Calculated properties

- trigonal GaIn$_3$SSe$_3$ in P3m1, +1% biaxial strain in the (0001) plane: PBE+D3(BJ) lattice parameter along the a axis 3.967 Å, lattice parameter c 16.18 Å, density ρ 5.144 g/cm³, avg. NN distance r$_{NN}$ 2.596 Å, smallest first-neighbour distance of indium 2.554 Å, largest In–ligand distance in the first coordination shell 2.788 Å
- tetragonal S$_8$SnTa in P422: PET-OMat-S (machine-learned potential) (remark: without LO-TO splitting) highest optical phonon frequency at Γ 407 1/cm
- trigonal AsBInN in P3m1, at 1 GPa: DFT (PBEsol) electronic density of states near the Fermi level (within about 0.2 eV) 0.383 states/eV per atom
- PtBi2 in P-3m1, started as C2/m: DFT (PBE) calculated VBM–CBM gap 0.00 eV; vs experiment: PtBi2 (β, Pa-3): band gap = 0 eV (a metal, no gap)
- Ti4S7Se in R3m, on the lattice of Ge4S7Se: PET-OMAD-S (machine-learned potential) C44 26.05 GPa, Poisson's ratio (Hill) 0.251, longitudinal sound velocity v$_l$ (polycrystalline) 4.753 km s⁻¹, v$_t$ (polycrystal) 2.740 km s⁻¹, Debye temperature from elastic constants 338.6 K
- rhombohedral CdPbSe$_2$ in R3m: revPBE m$_h$* (harmonic average over directions) 0.776 m0
- tetragonal NbO$_4$Zr in P$\bar{4}$m2, +1.5% biaxial strain in the (100) plane, other dimensions held: DFT (PBE) electronic density of states near the Fermi level (within about 0.2 eV) 0.653 states/eV per atom, strain energy 4.850 meV per atom, half-trace of the in-plane stress tensor (compression negative) 4.886 GPa
- HfTi5C2N2 in C2: DFT (PBEsol) average volume per atom 11.8 Å³/atom
- orthorhombic AsNb$_2$P in Imm2: PET-MAD-S 1.6 (machine-learned potential) lowest optical phonon frequency at Γ (imaginary shown as negative) 158.1 1/cm
- cubic CMg$_3$Te in Pm$\bar{3}$m: PBEsol+D3(BJ) average volume per atom 17.4 Å³/atom
- hexagonal diamond silicon in P6$_3$/mmc: DFT-LDA G$_{Hill}$ 60.59 GPa, Young's modulus E in the Hill approximation 149.5 GPa, relative energy (diamond lattice taken as zero) 10.89 meV per atom, Poisson's ratio (Hill) 0.234, empirical Vickers hardness estimate 9.149 GPa; vs experiment: Si (Fd-3m): shear modulus = 67 GPa (polycrystal, 298 K), Young's modulus = 165 GPa, Poisson's ratio = 0.28 (298 K); Si (diamond, Fd-3m): Knoop hardness = 1150 kgf/mm² (300 K)
- aluminum nitride, +2% uniaxial strain along [11-20]: DFT (PBE) lattice parameter along the a axis 3.131 Å, lattice parameter c 4.996 Å, density ρ 3.170 g/cm³, avg. NN distance r$_{NN}$ 1.904 Å, smallest first-neighbour distance of aluminum 1.904 Å, largest Al–ligand distance in the first coordination shell 1.916 Å; vs experiment: unstrained AlN (point group 6mm, P63mc): density = 3.26 g/cm³; unstrained AlN (wurtzite, P63mc): a = 3.112 Å (300 K)
- monoclinic GeN$_2$OSi in Cm, +1.5% biaxial strain in the (001) plane: PET-OMat-S (machine-learned potential) average volume per atom 13.4 Å³/atom
- monoclinic Al$_8$C$_3$Sn$_3$ in C2/m: DFT (PBEsol) (remark: doubtful) electronic density of states near the Fermi level (within about 0.4 eV) 0.255 states/eV per atom
- trigonal Mn$_3$S$_4$Zn in P$\bar{3}$m1, at 1.5 GPa: DFT (PBE) average volume per atom 16.3 Å³/atom
- orthorhombic lead zirconate in Amm2: DFT-LDA (remark: doubtful: it includes the strain energy of another functional's geometry) total-energy difference E − E_Pm$\bar{3}$m -49.79 meV per atom
- TiW in Cmmm, +1% biaxial strain in the (001) plane: revPBE lowest optical phonon frequency at Γ (imaginary shown as negative) 149.4 1/cm
- titanium dioxide-II, -2% uniaxial strain along [010]: r2SCAN meta-GGA m$_h$* (harmonic average over directions) 2.004 m0, strain energy 3.230 meV per atom, uniaxial normal stress (compression negative) -4.784 GPa; vs experiment: unstrained TiO2 (anatase, I41/amd): hole mass = 0.8 m_e (298 K)
- AgBiCl$_4$, two-dimensional crystal: r2SCAN meta-GGA EA 4.42 eV
- orthorhombic PZT 50/50 in Amm2, +2.25% biaxial strain in the (001) plane: SevenNet-0 (machine-learned potential) strain energy 5.112 meV per atom, half-trace of the in-plane stress tensor (compression negative) 2.743 GPa
- monoclinic Cr$_2$F$_2$O$_4$S in C2/c: PBE+U E$_{form}$ -2.20 eV atom⁻¹
- trigonal hafnium diselenide in P$\bar{3}$m1, on the lattice of HfS2: PBE+D3(BJ) (remark: without LO-TO splitting) highest optical phonon frequency at Γ 237 1/cm
- Cs4SnTeS3 in Imm2, Cm order with 33% unlike pairs: MACE-MPA-0 (machine-learned potential) (remark: doubtful: it relaxed to a cell whose proportions differ from the given one's by over 8%) average volume per atom 46.4 Å³/atom
- orthorhombic manganese telluride in Cmcm, -1.2% uniaxial strain along [010]: DFT (PBEsol) largest Te–ligand distance in the first coordination shell 2.809 Å, mean transverse strain ε$_{trans}$ 0.560 %